{"formula": "SiO₂ on the {0001} faces of 4H-SiC", "case": "C atom (bonded to 1 H at 1.09 Å, 1 C at 1.70 Å and 2 Si at 1.86 to 1.87 Å; 3.8 Å from the defect's centre; 0.1 Å into the amorphous SiO2 from the interface at the Si face (0001) of 4H-SiC) at an O vacancy (charge +2; 2.7 Å into the amorphous SiO2 from the interface at the Si face (0001) of 4H-SiC) in a stack", "xc": "PBEsol ΔSCF on HSE06 geometries", "remark": "atoms' shifts narrowly missed their lab check; one small model of the interface; a final state kept from drawing electrons into an empty level", "final-state relaxation contribution to the C 1s BE shift vs. the same atom with no defect [eV]": 0.05}